Computed values

Nb8MnReMo2 [C2/m] | optPBE-vdW (remark: doubtful: it includes the strain energy of another functional's geometry) | excess enthalpy over a mechanical mixture of Cmmm Nb4ReMo and Cmmm Nb4MnMo 2.416 meV atom⁻¹